DFT results

N40O20Si40 glass, oxygen-site carbon (C_O), site average by HSE06 (remark: this method missed its lab check in oxides; a learned potential made the glass) → vertical transition level (+2 → +1) relative to the valence band maximum 2.50 eV, vertical (Franck–Condon) +2 → +1 transition level below the CBM 2.17 eV, vertical transition level (+1 → 0) relative to the valence band maximum 2.86 eV, vertical (Franck–Condon) +1 → 0 transition level below the CBM 1.82 eV, vertical transition level (0 → -1) relative to the valence band maximum 3.89 eV, vertical (Franck–Condon) 0 → -1 transition level below the CBM 0.81 eV
amorphous Al2O3, interstitial Au, mean over sites by HSE06 (remark: this method missed its lab check; a learned potential made the glass; often inside a band) → vertical transition level (+2 → +3) relative to the valence band maximum -0.73 eV, vertical (Franck–Condon) +2 → +3 transition level below the CBM 6.19 eV, vertical transition level (+1 → +2) relative to the valence band maximum -0.54 eV, vertical (Franck–Condon) +1 → +2 transition level below the CBM 6.03 eV
N0.5714Si0.4286 glass, silicon-site bismuth (Bi_Si), site average by HSE06 (remark: this method missed its lab check in oxides; a learned potential made the glass) → vertical transition level (+1 → 0) relative to the valence band maximum 1.76 eV, vertical (Franck–Condon) +1 → 0 transition level below the CBM 2.41 eV, vertical transition level (0 → -1) relative to the valence band maximum 2.10 eV, vertical (Franck–Condon) 0 → -1 transition level below the CBM 2.07 eV, vertical transition level (-1 → 0) relative to the valence band maximum 0.69 eV, vertical (Franck–Condon) -1 → 0 transition level below the CBM 3.48 eV
Hf33.33O66.67 glass, hafnium-site lithium (Li_Hf), site average by HSE06 (remark: this method missed its lab check; a learned potential made the glass; only 3 of 6 sites gave a value) → vertical transition level (-3 → -2) relative to the valence band maximum 0.40 eV, vertical (Franck–Condon) -3 → -2 transition level below the CBM 5.18 eV
O66.67Si33.33 glass, chlorine interstitial defect (Cl_i), site average by HSE06 (remark: this method missed its lab check; a learned potential made the glass; HSE06 spreads holes too much in silica) → vertical transition level (+1 → 0) relative to the valence band maximum 5.63 eV, vertical (Franck–Condon) +1 → 0 transition level below the CBM 1.86 eV, vertical transition level (0 → -1) relative to the valence band maximum 4.93 eV, vertical (Franck–Condon) 0 → -1 transition level below the CBM 2.56 eV, vertical transition level (-1 → 0) relative to the valence band maximum 1.53 eV, vertical (Franck–Condon) -1 → 0 transition level below the CBM 5.96 eV
amorphous InGaZnO4, Nb on Ga's site, mean over sites by HSE06 (remark: this method missed its lab check; a learned potential made the glass; only 1 of 6 sites gave a value) → vertical transition level (+1 → +2) relative to the valence band maximum 1.87 eV, vertical (Franck–Condon) +1 → +2 transition level below the CBM 0.83 eV